{"compound": "YMo2W2Cu3O12", "space_group": "C2/m", "method": "DFT-r2SCAN", "density of states within about 0.4 eV of the Fermi level [states/eV per atom]": 0.300, "spin polarisation near the Fermi level [%]": 11.67, "energy of mixing from YW4Cu3O12 and YMo4Cu3O12 in the Im-3 structure [meV/atom]": -48.73}
{"compound": "Y3NiSn5", "space_group": "P31m", "system": "neutral Sn vacancy (10-fold site), 27-atom supercell, referenced to the pure elements", "method": "r2SCAN+rVV10", "remark": "doubtful: the cells may differ in a second way, such as a distortion that only some of them made, so their differences needn't come from the stated change", "formation energy [eV]": 0.62}
{"compound": "CrPd4", "system": "(001) film, roughly 8 Å in thickness, outermost Cr sites occupied by V", "method": "DFT-r2SCAN", "net magnetic moment [μB per atom]": 0.58}
{"compound": "TiRu2Pt2Al3", "space_group": "P4mm", "system": "(110) surface, 8.7 Å film", "method": "DFT-PBEsol", "work function [eV]": 4.72}